DFT results

a shorted FeCAP made of (001)-oriented Pca21 Hf0.5Zr0.5O2 and (0001)-oriented, titanium-terminated TiB2 electrodes (8 cation planes thick, ordered alloy, AlB2-type TiB2 strained to fit the film, abrupt single-domain model, polarization counted from cubic fluorite, at the interface that the polarization points away from) was studied in r2SCAN+rVV10 (remark: not checked against measurements), where its density of atomic contacts across the interface between film-side Hf and electrode-side Ti equals 11.4 per nm², its shortest distance from a film hafnium atom to an electrode titanium atom equals 3.01 angstrom and its average Hf(film)–Ti(electrode) contact distance equals 3.38 angstrom. Within r2SCAN+rVV10, a shorted capacitor of polar (Pca21) Hf0.5Zr0.5O2 (001) between Ti-ended TiN(111) electrodes (10 cation planes thick, ordered alloy, rock-salt TiN strained to fit the film, abrupt single-domain model, polarization counted from cubic fluorite, at the interface that the polarization points away from) (remark: not checked against measurements; the film became distorted at an interface) is found to have a density of atomic contacts across the interface between film-side Hf and electrode-side Ti of 13.9 per nm², a shortest distance from a film hafnium atom to an electrode titanium atom of 2.93 angstrom and an average Hf(film)–Ti(electrode) contact distance of 3.46 angstrom.